compound & space group & system & method & remark & surface energy σ [J/m2] \\
\hline
LaPdSi & #194 & (11-20) surface, 8.4 Å film & r²SCAN+rVV10+SOC & - & 1.56 \\
Pd5Pt & #12 & (010) surface, 16.5 Å film & EAM (force field) & - & 1.82 \\
GePt8 & #139 & (110) surface, 11.7 Å film & r2SCAN & - & 2.00 \\
H2Hf2Pd & #139 & (101) surface, 6.1 Å film & rMS-RPBEl & doubtful: it includes the strain energy of another functional's geometry & 1.88 \\
RuTa3W2 & #123 & (101) surface, 12.1 Å film & PET-OMat-S (machine-learned potential) & - & 3.17 \\
Co3Pt2Ni4 & C2/m & (100) surface, 11.4 Å film & HSE06 & doubtful: it includes the strain energy of another functional's geometry & 1.62 \\
Sr4BiTe2Br & I4/mmm & (100) surface, 13.2 Å film & PBEsol & - & 0.34 \\
Pd3Ta & #11 & (100) surface, 9.5 Å film & r²SCAN+SOC & doubtful: it includes the strain energy of another functional's geometry & 1.97 \\
Zr3VIn2C2 & P3m1 & (11-20) surface, 8.1 Å film & r²SCAN+D3(BJ)-ATM & doubtful: it includes the strain energy of another functional's geometry & 2.15 \\
Ba2ScO4 & I4/mmm & (100) surface, 8.3 Å film & HSE03 & doubtful: it includes the strain energy of another functional's geometry & 0.72 \\
Mg4YPt5 & P4/mmm & (110) surface, 9.4 Å film & HSE06 & doubtful: it includes the strain energy of another functional's geometry & 1.08 \\
Pt6Rh2Ru & #12 & (010) surface, 3.9 Å film & HSE06 & doubtful: it includes the strain energy of another functional's geometry & 2.30 \\